Computed values

formula, theory, remark, result
isolated Hf adatom on Pt(111), DFT (PBEsol), the same calculation in r2SCAN+rVV10 missed its lab check on barriers, activation energy for adatom hopping along the easiest direction 0.218 eV
single Sn atom adsorbed on clean InAs(110), DFT (PBEsol), "the same calculation in r2SCAN+rVV10 missed its lab check on barriers; the adatom is metastable, as it's lower once it enters or rearranges the surface", activation energy for adatom hopping along the easiest direction 0.515 eV; Ea for hopping along the second-fastest diffusion direction 0.909 eV
a single Ag adatom on Cu(110) under 3% of biaxial compression, RPBE, not checked against measurements, activation energy for adatom hopping along the easiest direction 0.232 eV; Ea for hopping along the second-fastest diffusion direction 0.649 eV; adatom–substrate atom exchange barrier 0.293 eV
isolated Pb adatom on Au(111), r2SCAN+rVV10, this method missed its lab check on barriers, activation energy for adatom hopping along the easiest direction 0.100 eV
lone nitrogen adatom on otherwise adsorbate-free β-Si3N4(0001), DFT (PBEsol), "the same calculation in r2SCAN+rVV10 missed its lab check on barriers; it may sink or react before it hops; the surface is metastable, as it has a lower form", activation energy for adatom hopping along the easiest direction 2.572 eV
a single W adatom on Mo(110) with Ir in a quarter of its top layer, DFT (PBEsol), not checked against measurements; the added element's arrangement is assumed, activation energy for adatom hopping along the easiest direction 1.373 eV; adatom–substrate atom exchange barrier 1.659 eV
single rhodium adatom on the fluorine-terminated (111) surface of silicon (one fluorine atom per top-layer atom), rev-vdW-DF2, "the same calculation in r2SCAN+rVV10 missed its lab check on barriers; the adatom is metastable, as it's lower once it enters or rearranges the surface; it may sink or react before it hops; it lies within the top layers, so is no ordinary adatom; the saddle lies beneath the surface; an idealized termination", activation energy for adatom hopping along the easiest direction 0.258 eV
single Co atom adsorbed on clean NiAl(110), r2SCAN+rVV10, this method missed its lab check on barriers, activation energy for adatom hopping along the easiest direction 0.524 eV
single tungsten adatom on silver (111) subjected to 1.5% in-plane biaxial compression, r2SCAN+rVV10, not checked against measurements, activation energy for adatom hopping along the easiest direction 0.033 eV
"single Ge adatom on 4H-SiC(0001), with one H on each top Si atom", HSE06//r2SCAN+rVV10, "the same calculation in r2SCAN+rVV10 missed its lab check on barriers; the adatom is metastable, as it's lower once it enters or rearranges the surface; it may sink or react before it hops; it has partly or wholly broken a bond of the surface; assumes that the spin changes freely along the path", activation energy for adatom hopping along the easiest direction 1.016 eV
isolated Cl atom adsorbed on the bare (10-10) facet of wurtzite ZnO, DFT (PBEsol), the same calculation in r2SCAN+rVV10 missed its lab check on barriers, activation energy for adatom hopping along the easiest direction 0.278 eV; Ea for hopping along the second-fastest diffusion direction 1.172 eV
single tungsten adatom on Ta(110) whose surface layer is a quarter Bi, RPBE, "not checked against measurements; the adatom is metastable, as it's lower once it enters or rearranges the surface; it may sink or react before it hops; probably depends on the cell's size; the added element's arrangement is assumed", activation energy for adatom hopping along the easiest direction 0.849 eV; adatom–substrate atom exchange barrier 0.267 eV